When the (10-10) surface of ScPtNiGa (P63mc) (3.6 Å film) is calculated with r2SCAN, the surface energy per unit area is 2.06 J m-2.

When a PdAuNiSn$_{2}$(11$\bar{2}$0) slab (P3m1, no. 156) (8.7 Å film) is calculated with PET-OMat-S (machine-learned potential), the surface energy per unit area is 0.73 J m-2.

When a K$_{2}$NaNbSe$_{4}$(100) slab (I$\bar{4}$2m, no. 121) (4.0 Å film) is calculated with PET-OMat-S+D3(BJ) (machine-learned potential), the surface energy per unit area is 0.33 J m-2.

We ran r2SCAN on a CaNbB$_{4}$(11$\bar{2}$0) slab (P6/mmm, no. 191) (7.7 Å film) and found that its surface energy per unit area is 2.52 J m-2.

When a MgCu$_{2}$SiSe$_{3}$Te(010) slab (Cm, no. 8) (12.2 Å film) is calculated with PBEsol, the surface energy per unit area is 0.55 J m-2.

When the (110) surface of zinc-blende BP (F-43m) (9.6 Å film) is calculated with PET-MAD-S 1.6 (machine-learned potential), the surface energy per unit area is 2.14 J m-2.

We ran PBEsol on a Ti$_{2}$Pt$_{3}$Zn(100) slab (C2/m, no. 12) (4.1 Å film) and found that its surface energy per unit area is 2.02 J m-2.

When a MgCd$_{2}$S$_{2}$Se(100) slab (Imm2, no. 44) (8.3 Å film) is calculated with LDA (remark: doubtful: it includes the strain energy of another functional's geometry), the surface energy per unit area is 0.53 J m-2.

We ran HSE06 on a Zr$_{6}$SiSb$_{2}$(10$\bar{1}$0) slab (P$\bar{6}$2m, no. 189) (6.5 Å film) (remark: doubtful: it includes the strain energy of another functional's geometry) and found that its surface energy per unit area is 1.61 J m-2.

When a RbUAuTe$_{3}$(110) slab (Cmcm, no. 63) (12.5 Å film) is calculated with LDA (remark: doubtful: it includes the strain energy of another functional's geometry), the surface energy per unit area is 0.53 J m-2.

When a Hf$_{2}$TiCrN$_{4}$(100) slab (I$\bar{4}$m2, no. 119) (10.9 Å film) is calculated with r2SCAN (remark: doubtful), the surface energy per unit area is 1.35 J m-2.

When the (010) surface of TiTaAl4 (Cmcm) (18.2 Å film) is calculated with SCAN+rVV10 (remark: doubtful: it includes the strain energy of another functional's geometry), the surface energy per unit area is 2.07 J m-2.

We ran MS-B86bl on a TaNb$_{2}$Si$_{6}$(001) slab (C222, no. 21) (19.7 Å film) (remark: doubtful: it includes the strain energy of another functional's geometry) and found that its surface energy per unit area is 2.38 J m-2.

When a MgInBi(110) slab (F$\bar{4}$3m, no. 216) (7.4 Å film) is calculated with PET-OMAD-S (machine-learned potential), the surface energy per unit area is 0.47 J m-2.

When an Y$_{3}$Rh$_{2}$Au$_{3}$(10$\bar{1}$0) slab (P$\bar{6}$2m, no. 189) (6.2 Å film) is calculated with HSE06 (remark: doubtful: it includes the strain energy of another functional's geometry), the surface energy per unit area is 1.52 J m-2.

We ran optB88-vdW on an Au$_{4}$Ag$_{3}$Al(110) slab (P4/mmm, no. 123) (4.2 Å film) (remark: doubtful: it includes the strain energy of another functional's geometry) and found that its surface energy per unit area is 1.03 J m-2.

We ran PET-MAD-S 1.6 (machine-learned potential) on the (010) surface of GaS (Pnnm) (9.3 Å film) and found that its surface energy per unit area is 1.05 J m-2.

We ran PBEsol+D3(BJ) on a CuGeNO(110) slab (Pmc2$_{1}$, no. 26) (8.4 Å film) (remark: doubtful: it includes the strain energy of another functional's geometry) and found that its surface energy per unit area is 1.56 J m-2.

We ran PET-MAD-S 1.6+D3(BJ) (machine-learned potential) on a CsHg$_{2}$InSe$_{4}$(100) slab (I222, no. 23) (13.7 Å film) and found that its surface energy per unit area is 0.47 J m-2.

We ran EAM (force field) on a MoFe$_{2}$Pt$_{3}$(101) slab (P4/mmm, no. 123) (10.5 Å film) and found that its surface energy per unit area is 2.52 J m-2.

When an ordered InSe$_{0.5}$S$_{0.5}$(100) slab (P2/m, no. 10) (9.3 Å film) is calculated with PET-OMAD-S (machine-learned potential), the surface energy per unit area is 0.48 J m-2.

We ran r²SCAN+SOC on a TaV$_{5}$W$_{6}$(001) slab (Immm, no. 71) (19.6 Å film) (remark: doubtful: it includes the strain energy of another functional's geometry) and found that its surface energy per unit area is 3.20 J m-2.

When a Ca$_{4}$Mg(110) slab (I4/m, no. 87) (13.6 Å film) is calculated with PET-OMAD-S (machine-learned potential), the surface energy per unit area is 0.42 J m-2.

When the (10-10) surface of TiTa6Nb2 (P-3m1) (8.0 Å film) is calculated with PBEsol, the surface energy per unit area is 2.80 J m-2.